| Crystal | Symmetry | System | Method | Remark | Mean change in bond length on relaxing from the ideal cut [%] | Largest distance between nuclei across the wire [Å] |
|---|---|---|---|---|---|---|
| TaN (tantalum nitride) | Fm-3m | suspended 0.43 nm diameter [100]-oriented nanowire, 6 atoms per repeat, as Ta3N3 | r²SCAN | - | -2.6 | 3.1 |
| WC | P-6m2 | free-standing 1.59 nm diameter [0001] nanowire, 54 atoms per repeat, as W27C27 | r²SCAN | magnetic here, unlike the bulk, perhaps spuriously | -1.3 | 14.4 |
| Al3Cu2 | P-3m1 | suspended 0.47 nm diameter [2-1-10]-oriented nanowire, 5 atoms per repeat, as Al3Cu2 | r²SCAN | magnetic here, unlike the bulk, perhaps spuriously | -3.6 | 3.6 |